DFT results

Compound & Space group & System & Functional & Result & experiment \\
\hline
Pt$_{2}$AgAu & P2/m & - & DFT-r2SCAN & a 4.861 angstrom; b 2.803 angstrom; lattice parameter c 5.004 angstrom; density 17.87 g/cm³; average nearest-neighbor distance 2.803 angstrom; conventional unit-cell parameter β 108.6 ° & - \\
MgCN$_{2}$ & C2/m & - & DFT-r2SCAN & a 5.638 angstrom; b 3.255 angstrom; lattice parameter c 5.072 angstrom; density 2.472 g/cm³; average nearest-neighbor distance 1.467 angstrom; average distance from Mg to its 6 nearest neighbors 2.192 angstrom & - \\
In$_{3}$Al$_{2}$PSb$_{4}$ & R3m & - & DFT-r2SCAN & a 4.436 angstrom; lattice parameter c 54.30 angstrom; density 4.933 g/cm³; average nearest-neighbor distance 2.645 angstrom & - \\
LaGe & P21/m & - & DFT-r2SCAN & a 4.629 angstrom; b 4.127 angstrom; lattice parameter c 6.127 angstrom; density 6.482 g/cm³; average nearest-neighbor distance 2.944 angstrom; average distance from Ge to its 9 nearest neighbors 3.121 angstrom & - \\
Mg$_{2}$Cd$_{3}$SSe$_{4}$ & R3m & +1.5% (0001) biaxial strain & DFT-r2SCAN & a 4.308 angstrom; lattice parameter c 51.42 angstrom; density 4.423 g/cm³; average nearest-neighbor distance 2.595 angstrom; shortest Mg–X distance (X in the first shell) 2.562 angstrom; distance from magnesium to the furthest atom in its first coordination sphere 2.600 angstrom & - \\
rock-salt HfN & - & uniaxial [111] strain of -1.2% & DFT-r2SCAN & a 4.518 angstrom; density 13.87 g/cm³; average nearest-neighbor distance 2.259 angstrom; shortest Hf–X distance (X in the first shell) 2.259 angstrom; distance from hafnium to the furthest atom in its first coordination sphere 2.259 angstrom; mean transverse normal strain 0.359 % & unstrained HfN (Fm-3m): density 13840 kg/m³, or 13.84 g/cm³; unstrained HfN (cubic, Fm-3m): a = 4.53 Å (298 K) \\
HfZrMo$_{2}$N$_{4}$ & P2/m & - & DFT-PBEsol & a 5.051 angstrom; b 2.959 angstrom; lattice parameter c 5.767 angstrom; density 9.971 g/cm³; average nearest-neighbor distance 2.198 angstrom; conventional unit-cell parameter β 90.09 ° & - \\
AcSCl & F-43m & - & DFT-r2SCAN & a 7.060 angstrom; density 5.561 g/cm³; average nearest-neighbor distance 3.057 angstrom; average distance from S to its 4 nearest neighbors 3.057 angstrom & - \\